Calculated properties

HfVO₄ (P4/mmm) by DFT (PBE) -> calculated band gap 0.00 eV
germanium monosulfide, two-dimensional structure by r2SCAN meta-GGA -> EA 3.31 eV
Nb₄Se₃ (R3̄m) by GFN1-xTB (tight binding) -> elastic stiffness constant C44 17.37 GPa, Poisson's ratio (Hill) 0.324, polycrystalline P-wave velocity 3.139 km/s, polycrystalline shear wave velocity 1.603 km/s, elastic Debye temperature θ_D 202.1 K
2H-silver indium oxide (P6₃/mmc), -2% biaxial strain parallel to (0001) by DFT (PBE) -> relative change in the (0001) interplanar spacing 1.072 %
AuCu₃Sn₄ (C2/m) by PET-OMAD-S (machine-learned potential) (remark: without LO-TO splitting) -> highest optical phonon frequency at Γ 224 cm⁻¹
Cd₃SeTe₂ (I4̄m2), -1.6% biaxial strain parallel to (001) by DFT (PBEsol) -> a-axis lattice constant 4.435 angstrom, lattice parameter c 19.41 angstrom, density ρ 5.841 g/cm3, mean nearest-neighbor separation 2.725 angstrom, minimum first-shell distance around Se 2.660 angstrom, maximum distance from Se to its first-shell neighbors 2.660 angstrom
ordered Si₀.₅Ge₀.₅ (Pmma), +3% biaxial strain parallel to (010) by MACE-MPA-0 (machine-learned potential) -> strain energy per atom 19.07 meV atom⁻¹, half-trace of the in-plane stress tensor (compression negative) 4.475 GPa
TiNbCN (Cm) by DFT (PBE) (remark: doubtful: it includes the strain energy of another functional's geometry) -> ΔH_f -1.22 eV atom⁻¹
boron phosphide, two-dimensional structure by r2SCAN meta-GGA -> EA 4.18 eV
RuCoNi₂Al₅ (Pmm2) by DFT (PBEsol) -> magnetic moment 0.20 Bohr magnetons per atom
Sr₂CuO₂Br₂ (I4/mmm), under uniaxial strain of +0.75% in the [001] direction by r²SCAN+D3(BJ) -> mean transverse normal strain -0.087 %
silicon carbide (R3̄m) by optB86b-vdW -> DOS within ~0.2 eV of E_F 0.271 states/eV per atom